Compound	System	Theory	Remark	¹⁷O QCC (C_Q) [MHz]	EFG asymmetry parameter η
InGaZnO<sub>4</sub> (amorphous, low density, 5.53 g/cm³)	O atom (bonded to 2 In and 1 Ga; 3.90 Å from the defect) at interstitial H (charge -1; as a hydroxyl; nearest metals In at 2.5 Å, In at 2.7 Å, Zn at 2.7 Å, In at 2.7 Å and In at 2.9 Å)	DFT-r2SCAN	such values missed their lab check; a learned potential made the glass; metals trap two of the electrons, and in HSE06 such forms are almost never as stable as charge +1; includes a lasting rearrangement of the glass	4.81	0.20